Calculations on interstitial O at the Σ5 (210)[001] symmetric tilt grain boundary in diamond-cubic Si (charge 0, one solute atom per 0.99 nm²) with DD-PBE0 (remark: not checked against measurements) yield a min E$_{seg}$ vs. interstitial solute in bulk Si (E$_{seg}$ < 0: segregation favored) of -0.77 eV.